Computed values

cubic CdHg3Te4 in P-43m, No. 215 by r2SCAN+rVV10 => E_form -0.25 eV/atom
orthorhombic NiNd2BaO5 in Immm, No. 71 by r2SCAN+U => E_form -3.00 eV/atom
BiInTa2O8 in P-1 by r2SCAN meta-GGA => E_form -2.50 eV/atom
rhombohedral CoAgF3 in R-3c, No. 167 by r2SCAN+U => E_form -1.89 eV/atom
rhombohedral MgAg6F12 in R-3, No. 148 by r2SCAN meta-GGA => E_form -1.67 eV/atom
La2SnO5 in Pnma by r2SCAN meta-GGA => E_form -3.03 eV/atom
tetragonal MnRbP in P4/nmm, No. 129 by r2SCAN+rVV10 => E_form -0.66 eV/atom
rhombohedral ZnTe6O13 in R-3, No. 148 by r2SCAN meta-GGA => E_form -1.12 eV/atom
tetragonal CaSr4Te5 in I4/mmm, No. 139 by r2SCAN+rVV10 => E_form -2.01 eV/atom
O'3-NiNaO2 by r2SCAN+U => E_form -1.36 eV/atom
orthorhombic CdLuCsTe3 in Cmcm, No. 63 by r2SCAN+rVV10 => E_form -1.24 eV/atom
SbN2F5 in Immm by r2SCAN+rVV10 => E_form -1.82 eV/atom
tetragonal BiOBr in P4/nmm, No. 129 by r2SCAN+rVV10 => E_form -1.29 eV/atom; vs lab value: formation enthalpy = -297 kJ/mol
tetragonal VFeSbO6 in P42nm, No. 102 by r2SCAN+U => E_form -1.96 eV/atom
trigonal Ba2H3Br in P-3m1, No. 164 by r2SCAN meta-GGA => E_form -1.16 eV/atom
orthorhombic InScMnSe3 in Cmcm, No. 63 by r2SCAN+rVV10 => E_form -1.18 eV/atom